Task: estimate the HSE06+rVV10 on r2SCAN+rVV10 geometries result for isolated Pb atom on defective free-standing ML 1T-HfS2 (one V_S, upper S sublayer) (remark: not checked against measurements).
Answer: out-of-plane diffusion barrier across the sheet from the top side, from the landing site 4.54 eV and energy barrier for penetration through the sheet from below, measured from the landing site 2.99 eV

Task: estimate the RPBE on r2SCAN+rVV10 geometries result for Sc adatom on free-standing 1H-WS2 monolayer with a WS_3 vacancy cut from the upper face, one W removed with three of its S neighbours (remark: not checked against measurements; leaving the opening costs more).
Answer: out-of-plane diffusion barrier across the sheet from the top side, from the landing site 0.36 eV and energy barrier for penetration through the sheet from below, measured from the landing site 0.15 eV

Q: What does rev-vdW-DF2 on r2SCAN+rVV10 geometries give for one Zn atom on free-standing monolayer 1H-MoTe2 with one Mo vacancy (remark: not checked against measurements; a trap on the path costs more to leave)?
A: The energy barrier for passing through the monolayer from the landing site is 0.19 eV.